hydroxylated α-cristobalite SiO$_{2}$(101) with 4.9 single silanols per nm², reaction O-Cu(hfac)* + H2O → O-Cu(OH)* + Hhfac (co-reactant's ligand exchange; following O-H* + Cu(hfac)2 → O-Cu(hfac)* + Hhfac; the grafted Cu is bonded to one O of the surface), 1.63 nm² supercell by transition-state theory on rev-vdW-DF2//r2SCAN+rVV10 (remark: r2SCAN+rVV10 missed its lab check on barriers; a higher saddle may lie on the way; the products lie above the transition state) → log10 of the rate constant in s⁻¹ from the adsorbed state at 300 °C 2.9, log10 of the rate constant in s⁻¹ from the adsorbed state at 400 °C 4.4
4H-carborundum, missing Si atom next to P replacing Si ($\mathrm{v_{Si}}$–$\mathrm{P_{Si}}$), minimum-energy configuration at every charge state by DD-r2SCAN (remark: not checked against measurements) → lowest principal value of the defect elastic dipole, q = -2, Fermi energy at the valence-band maximum (expansion positive) -2.9 eV, median eigenvalue of P$_{ij}$ for q = -2 and E$_{F}$ = E$_{v}$ (positive = lattice expansion) 1.0 eV, largest elastic dipole eigenvalue at charge -2, Fermi energy at the valence-band maximum (positive if the lattice expands) 9.0 eV
hafnium dioxide (space group Pca2$_{1}$), W replacing Hf ($\mathrm{W_{Hf}}$), charge -2, spin 1, about C1 symmetry, nucleus: Hf with 7 O at 2.04 to 2.30 Å and 1 W at 2.88 Å, 2.88 Å from the atom with the most spin by r2SCAN on HSE06 geometries (remark: this charge is never the stable one; the electron may be partly the host's own) → spin density integrated over the atom's Voronoi cell -0.033 electrons
moly disilicide (space group I4/mmm), Mg diffusion by exchange with a vacancy, Si-site species + V_Si pair, chemical-potential range cut off by elemental precipitation or spontaneous vacancies, stability against other compounds not imposed by PBEsol on r2SCAN geometries (remark: the same calculation in r2SCAN missed its lab check; may not be converged with the cell's size; diffusion in real samples may be far faster) → Mo-rich activation energy for diffusion via equilibrium vacancies 2.59 eV, Si-rich activation energy for diffusion via equilibrium vacancies 3.49 eV
freestanding (0001)-oriented film of wurtzite AlN (P63mc, 6 cation layers thick), 2×2 supercell, 1 NH$_{2}$⁻ adsorbed on the positive surface and as many H⁺ on the negative surface per 33 Å² cell by LDA on r2SCAN+rVV10 geometries (remark: not checked against measurements; unsure, as the film's gap is nearly or fully closed in r2SCAN+rVV10; without spin, though a triplet is lower in r2SCAN+rVV10; includes the effect of the field from its faces' net charge; the bare film is only metastable; it may have no barrier to the lower form; only metastable) → E(products) − E(reactants) per pair of charges put on the faces when the bare slab takes up NH$_{3}$ -5.400 eV
a-InGaZnO (In:Ga:Zn = 4:1:1), O atom (bonded to 1 In, 1 Ga and 1 Zn; 3.33 Å from the defect) at an O vacancy holding one H (charge -1; as H on metal; the missing O was bonded to 2 In, 1 Ga and 1 Zn; nearest metals Zn at 2.0 Å, In at 2.2 Å, In at 2.3 Å, Ga at 2.5 Å and Ga at 3.3 Å) by HSE06 on r2SCAN geometries (remark: such values missed their lab check; a learned potential made the glass; it may ionize in a larger cell; metals trap two of the electrons, and in HSE06 such forms are almost never as stable as charge +1) → ¹⁷O quadrupole coupling C_Q (eQV_zz/h) 5.34 MHz
Rh in place of one Si atom 0.3 Å below the Si-terminated C49-TiSi2(021) surface, axes a < c < b by rev-vdW-DF2 (remark: the real surface would probably be partly covered by its own adatoms) → height of Rh relative to the top atomic plane of the clean surface -0.50 angstrom, off-site relaxation distance of rhodium 0.59 angstrom, Rh–Si nearest-neighbour distance 2.49 angstrom, Rh–Ti nearest-neighbour distance 2.55 angstrom, Bader effective charge of Rh -0.87 e, maximum relaxation distance of any host atom 0.29 angstrom
c-elemental silicon, N substitutional next to an Au substitutional ($\mathrm{N_{Si}}$–$\mathrm{Au_{Si}}$), spin state with total moment 2 μB for defect charge 0 and 1 μB for defect charge -1 by HSE06 hybrid DFT (remark: the spin is unsure; such energies were too low in their lab check) → photon energy of vertical emission on electron capture at charge 0, if radiative 0.26 eV, vertical defect-to-conduction-band transition energy, initial charge -1 0.57 eV, vertical luminescence energy for valence-band hole capture, initial defect charge -1 0.57 eV, vertical photoionisation energy for hole release from charge state 0 0.88 eV
(100) face of germanium in the 2×1 reconstruction, with each dimer passivated by one OH and one H and OH confined to one side of the row, etch step (*Ge)2(*GeH)Ge(OH) + HCl(g) → (*Ge)(*GeH)GeCl(OH) + *GeH (HCl breaking the Ge-Ge back bond), Ge centre, initial d(Ge–O) = 1.80 Å, d(Ge–Ge) = 2.44, 2.45, 2.52 Å, breaking the bond initially 2.45 Å long, 1.28 nm² cell by RPBE//r2SCAN+rVV10 (remark: r2SCAN+rVV10 missed its lab check on barriers; a higher saddle may lie on the way; a lower path may exist; the saddle covers only a later part of the step; the saddle covers only part of the step) → reverse barrier 1.61 eV
an As vacancy near the interface of pseudomorphic In0.5Ga0.5As on InP(001), 0.8 Å into the In0.5Ga0.5As from interface 1, at a site bonded to 1 Ga + 3 In by HSE06 hybrid DFT (remark: one site in one model; one charge is only metastable; not converged with the cell's size; this method missed its lab check; includes rebonding) → position of the vertical -1 → -2 level above the top of the valence band of In$_{0.5}$Ga$_{0.5}$As 1.23 eV, ionic relaxation energy in charge state -2 after a vertical transition from charge state -1 0.13 eV, position of the vertical -2 → -1 level above the top of the valence band of In$_{0.5}$Ga$_{0.5}$As 0.94 eV, ionic relaxation energy in charge state -1 after a vertical transition from charge state -2 0.15 eV, configuration coordinate displacement ΔQ for the -1/-2 transition 4.5 amu^½ Å
rhombohedral perovskite lanthanum aluminum oxide, N replacing O ($\mathrm{N_{O}}$), spin state with total moment 2 μB for defect charge +1 and 1 μB for defect charge 0 by r2SCAN meta-GGA (remark: one charge is never the lowest (negative U); the spin is unsure; the carrier changes its orbital on the way; from an extrapolated curve; such barriers missed their lab check, and real ones can be far lower) → classical barrier for electron capture at charge state +1 (configuration-coordinate diagram) 2.18 eV
CH$_{3}$ on Cl-precovered Mo(110) (8.9 Cl/nm²), supercell area of 1.12 nm² by rev-vdW-DF2 (remark: the layer rearranges into a higher form than its reference, and a lower one may exist) → shortest C-Mo distance (adsorbate C, surface Mo) 2.29 angstrom, shortest H-Mo distance (adsorbate H, surface Mo) 2.09 angstrom, max. C-H bond length (adsorbate) 1.14 angstrom